Calculated properties

Compound	Symmetry	Case	Functional	Remark	Result
WC (tungsten monocarbide)	P-6m2	Fe solute, rich limits set by the pure elements or spontaneous vacancies, ignoring other compounds	optB86b-vdW on r2SCAN geometries	not checked against measurements	equilibrium E$_a$ for interstitial diffusion from the ground-state site, W-rich 6.78 eV; equilibrium E$_a$ for interstitial diffusion from the ground-state site, C-rich 7.27 eV
RhSi (rhodium monosilicide)	Pnma	Mg solute, rich limits set by the pure elements or spontaneous vacancies, ignoring other compounds	PBEsol on r2SCAN geometries	not checked against measurements	equilibrium E$_a$ for interstitial diffusion from the ground-state site, Rh-rich 3.84 eV; equilibrium E$_a$ for interstitial diffusion from the ground-state site, Si-rich 3.35 eV
ZrSi$_2$ (zirconium disilicide)	Cmcm	V solute, rich limits set by the pure elements or spontaneous vacancies, ignoring other compounds	DFT (r2SCAN)	not checked against measurements	equilibrium E$_a$ for interstitial diffusion from the ground-state site, Zr-rich 3.57 eV; equilibrium E$_a$ for interstitial diffusion from the ground-state site, Si-rich 3.80 eV
RuSi (ruthenium monosilicide)	Pm-3m	Cr solute, rich limits set by the pure elements or spontaneous vacancies, ignoring other compounds	RPBE on r2SCAN geometries	not checked against measurements; this route is in doubt	equilibrium E$_a$ for interstitial diffusion from the ground-state site, Ru-rich 6.25 eV; equilibrium E$_a$ for interstitial diffusion from the ground-state site, Si-rich 6.72 eV
IrO$_2$ (iridium(IV) oxide)	P4$_2$/mnm	Ag solute, rich limits set by the pure elements or spontaneous vacancies, ignoring other compounds	DFT (r2SCAN)	not checked against measurements; this route is in doubt	equilibrium E$_a$ for interstitial diffusion from the ground-state site, Ir-rich 2.70 eV; equilibrium E$_a$ for interstitial diffusion from the ground-state site, O-rich 5.56 eV
Ti$_2$N (dititanium nitride)	P4$_2$/mnm	V solute, rich limits set by the pure elements or spontaneous vacancies, ignoring other compounds	RPBE on r2SCAN geometries	not checked against measurements	equilibrium E$_a$ for interstitial diffusion from the ground-state site, Ti-rich 4.34 eV; equilibrium E$_a$ for interstitial diffusion from the ground-state site, N-rich 6.12 eV
NbSi$_2$ (niobium disilicide)	P6$_2$22	Co solute, rich limits set by the pure elements or spontaneous vacancies, ignoring other compounds	DFT (r2SCAN)	not checked against measurements	equilibrium E$_a$ for interstitial diffusion from the ground-state site, Nb-rich 2.97 eV; equilibrium E$_a$ for interstitial diffusion from the ground-state site, Si-rich 2.69 eV
NbC (niobium(IV) carbide)	Fm-3m	Re solute, rich limits set by the pure elements or spontaneous vacancies, ignoring other compounds	DFT (r2SCAN)	not checked against measurements; this route is in doubt	equilibrium E$_a$ for interstitial diffusion from the ground-state site, Nb-rich 8.47 eV; equilibrium E$_a$ for interstitial diffusion from the ground-state site, C-rich 8.53 eV
WN	Pm-3m	dissolved Be, rich limits set by the pure elements or spontaneous vacancies, ignoring other compounds	RPBE on r2SCAN geometries	not checked against measurements	equilibrium E$_a$ for interstitial diffusion from the ground-state site, W-rich 5.65 eV; equilibrium E$_a$ for interstitial diffusion from the ground-state site, N-rich 5.65 eV
Nb$_2$N (niobium subnitride)	P-31m	Os solute, rich limits set by the pure elements or spontaneous vacancies, ignoring other compounds	DFT (r2SCAN)	not checked against measurements	equilibrium E$_a$ for interstitial diffusion from the ground-state site, Nb-rich 4.69 eV; equilibrium E$_a$ for interstitial diffusion from the ground-state site, N-rich 6.27 eV
CoSi$_2$ (cobalt disilicide)	Fm-3m	V solute, rich limits set by the pure elements or spontaneous vacancies, ignoring other compounds	RPBE on r2SCAN geometries	not checked against measurements	equilibrium E$_a$ for interstitial diffusion from the ground-state site, Co-rich 3.07 eV; equilibrium E$_a$ for interstitial diffusion from the ground-state site, Si-rich 3.07 eV
Ni$_2$Si (dinickel silicide)	Pnma	Nb solute, rich limits set by the pure elements or spontaneous vacancies, ignoring other compounds	PBEsol on r2SCAN geometries	not checked against measurements; the whole cell distorts, so it may depend on the cell's size; this route is in doubt	equilibrium E$_a$ for interstitial diffusion from the ground-state site, Ni-rich 5.35 eV; equilibrium E$_a$ for interstitial diffusion from the ground-state site, Si-rich 5.32 eV
HfC	Fm-3m	dissolved Si, rich limits set by the pure elements or spontaneous vacancies, ignoring other compounds	RPBE on r2SCAN geometries	not checked against measurements	equilibrium E$_a$ for interstitial diffusion from the ground-state site, Hf-rich 5.84 eV; equilibrium E$_a$ for interstitial diffusion from the ground-state site, C-rich 4.72 eV
ZrB2	P6/mmm	dissolved Sb, rich limits set by the pure elements or spontaneous vacancies, ignoring other compounds	PBEsol on r2SCAN geometries	not checked against measurements; may not be converged with the cell's size; this route is in doubt	equilibrium E$_a$ for interstitial diffusion from the ground-state site, Zr-rich 10.25 eV; equilibrium E$_a$ for interstitial diffusion from the ground-state site, B-rich 11.86 eV
TiN (titanium(III) nitride)	Fm-3m	Re solute, rich limits set by the pure elements or spontaneous vacancies, ignoring other compounds	RPBE on r2SCAN geometries	not checked against measurements	equilibrium E$_a$ for interstitial diffusion from the ground-state site, Ti-rich 8.01 eV; equilibrium E$_a$ for interstitial diffusion from the ground-state site, N-rich 9.77 eV
Ta2C	P-3m1	dissolved Pd, rich limits set by the pure elements or spontaneous vacancies, ignoring other compounds	optB86b-vdW on r2SCAN geometries	not checked against measurements	equilibrium E$_a$ for interstitial diffusion from the ground-state site, Ta-rich 6.51 eV; equilibrium E$_a$ for interstitial diffusion from the ground-state site, C-rich 7.50 eV
ZrN (zirconium(III) nitride)	Fm-3m	Ga solute, rich limits set by the pure elements or spontaneous vacancies, ignoring other compounds	RPBE on r2SCAN geometries	not checked against measurements	equilibrium E$_a$ for interstitial diffusion from the ground-state site, Zr-rich 7.43 eV; equilibrium E$_a$ for interstitial diffusion from the ground-state site, N-rich 8.76 eV
MoC	P-6m2	dissolved Cr, rich limits set by the pure elements or spontaneous vacancies, ignoring other compounds	optB86b-vdW on r2SCAN geometries	not checked against measurements	equilibrium E$_a$ for interstitial diffusion from the ground-state site, Mo-rich 7.26 eV; equilibrium E$_a$ for interstitial diffusion from the ground-state site, C-rich 7.71 eV
Hf	P63/mmc	dissolved Ni	optB86b-vdW on r2SCAN geometries	the same calculation in r2SCAN missed its lab check; this route is in doubt	equilibrium activation enthalpy of interstitial diffusion, with its most stable site as the zero of energy 1.12 eV
TiSi$_2$ (titanium disilicide)	Cmcm	Ga solute, rich limits set by the pure elements or spontaneous vacancies, ignoring other compounds	PBEsol on r2SCAN geometries	not checked against measurements	equilibrium E$_a$ for interstitial diffusion from the ground-state site, Ti-rich 6.29 eV; equilibrium E$_a$ for interstitial diffusion from the ground-state site, Si-rich 5.29 eV
TaN (tantalum(III) nitride)	P-6m2	In solute, rich limits set by the pure elements or spontaneous vacancies, ignoring other compounds	optB86b-vdW on r2SCAN geometries	not checked against measurements	equilibrium E$_a$ for interstitial diffusion from the ground-state site, Ta-rich 13.34 eV; equilibrium E$_a$ for interstitial diffusion from the ground-state site, N-rich 16.01 eV
ZrC (zirconium(IV) carbide)	Fm-3m	Nb solute, rich limits set by the pure elements or spontaneous vacancies, ignoring other compounds	DFT (r2SCAN)	not checked against measurements	equilibrium E$_a$ for interstitial diffusion from the ground-state site, Zr-rich 10.30 eV; equilibrium E$_a$ for interstitial diffusion from the ground-state site, C-rich 11.45 eV
HfN (hafnium(III) nitride)	Fm-3m	Cd solute, rich limits set by the pure elements or spontaneous vacancies, ignoring other compounds	DFT (r2SCAN)	not checked against measurements	equilibrium E$_a$ for interstitial diffusion from the ground-state site, Hf-rich 11.23 eV; equilibrium E$_a$ for interstitial diffusion from the ground-state site, N-rich 12.12 eV
MoP	P-6m2	dissolved Ag, rich limits set by the pure elements or spontaneous vacancies, ignoring other compounds	DFT (r2SCAN)	not checked against measurements	equilibrium E$_a$ for interstitial diffusion from the ground-state site, Mo-rich 5.66 eV; equilibrium E$_a$ for interstitial diffusion from the ground-state site, P-rich 6.50 eV